According to rev-vdW-DF2//r2SCAN+rVV10, the reaction O-H* + Ni(dmap)2 → O-Ni(dmap)* + Hdmap (Ni(dmap)2 = bis(1-dimethylamino-2-propoxo)nickel) at a full inhibitor layer of (dimethylamino)trimethylsilane (bound by SiMe3(NMe2) + H* → SiC3H9* + C2H7N; 2.8 per nm²) on amorphous SiO2 with 4.1 OH per nm² (1.45 nm² cell) (remark: not checked against measurements; crowded by its periodic images; from a constrained structure, not a true saddle; its electronic state is in doubt; one patch of a glass that a learned potential made; the slab has a lower form) has a ΔE‡ (from the adsorbed state) of 3.55 eV.
At the r2SCAN+rVV10 level, the reaction C3H7O* + H2 → iPrOH + H* at a full inhibitor layer of isopropanol (bound by iPrOH → C3H7O* + ½ H2; 3.4 per nm²) on clean (111) surface of copper (1.48 nm² surface unit cell) shows a transition-state Bader charge of the reacting O atom of -1.12 e.
According to optB88-vdW//r2SCAN+rVV10, the reaction Si3H8 → SiH(SiH3)2* + H* on amorphous HfO$_{2}$ with 6.7×10¹⁴ OH/cm² (1.19 nm² surface unit cell) (remark: not checked against measurements; one patch of a glass that a learned potential made) has a ΔE$_{r}$ for forming the adsorbed products from the non-interacting reactants of 0.26 eV.
According to r2SCAN+rVV10, the reaction [C5H9O2]* + Mo(CO)6 → [C5H9O2]Mo(CO)5* + CO at a full inhibitor layer of pivalic acid (bound by tBuCOOH → C5H9O2* + ½ H2; 3.9 per nm²) on bare TiN(100) slab (1.78 nm² surface unit cell) (remark: not checked against measurements; from a constrained structure, not a true saddle; the reference layer relaxed to a lower form) has a TS energy relative to separated reactants of 5.02 eV.
At the transition-state theory on rev-vdW-DF2//r2SCAN+rVV10 level, (tert-butylimido)tris(dimethylamido)tantalum adsorbed on a full inhibitor layer of (dimethylamino)trimethylsilane (bound by SiMe3(NMe2) → SiC5H14N* + ½ H2; 1.9 per nm²) on clean (0001) surface of ruthenium (surface cell area 1.57 nm², p = 10 Pa) (remark: not checked against measurements; with estimated vibrations) shows a log10(equilibrium coverage) of the molecularly adsorbed species at 250 °C, as a fraction of sites and with reactions neglected of -10.4.
At the r2SCAN+rVV10 level, dimethylbis(methylcyclopentadienyl)hafnium adsorbed on a full inhibitor layer of bis(dimethylamino)dimethylsilane (bound by SiMe2(NMe2)2 → SiC4H12N* + C2H6N*; 1.3 per nm²) on bare W(110) (1.48 nm² cell) shows a minimum molecule–inhibitor H–H distance of 2.16 angstrom, a z(Hf, precursor) − z(top heavy atom, undisturbed layer) of 3.4 angstrom and a Bader net charge of the adsorbate of -0.02 e.